Calculated properties

With r2SCAN ΔSCF on r2SCAN+rVV10 geometries, we obtain for a surface Zn atom (bonded to 4 O; 1.7 Å below the adsorbate-free surface's top heavy atom) beside intact adsorbed SiH3(NiPr2) on bare amorphous InGaZnO4 (coverage 0.86 per nm²) (remark: its lab check passed, but had no case like this; one small patch, and a learned potential made the glass; partly dissociated, with a bond stretched by over 18%; at best metastable, as a reacted form is lower; a bond of the surface opens) a ΔE_B(Zn 2p3/2) relative to the substrate line of 0.03 eV, a ΔBE_initial(Zn 2p3/2) vs. substrate peak of -0.12 eV and a Zn 2p3/2 XPS shift due to final-state effects, measured from the substrate's own peak of 0.15 eV.